DFT results

According to r²SCAN, In8AlGaAs10 (space group Cm) (+1% uniaxial strain along [010]) has an energy difference ΔE with respect to the unstrained lattice of 0.710 meV per atom and a σ (uniaxial, tension positive) of 0.846 GPa.
According to MACE-MPA-0 (machine-learned potential), trigonal NbTi2Si2C5 (space group #156) has a ΔEf of 0.0 eV atom⁻¹.
According to PBEsol, orthorhombic Ru2AgCu3 (space group #38) (-1.5% uniaxial strain along [001]) has a V/N of 13 Å3/atom.
At the rVV10 level, tetragonal CS2 (space group #136) (at 1.5 GPa) shows a calculated band gap of 2.1 eV.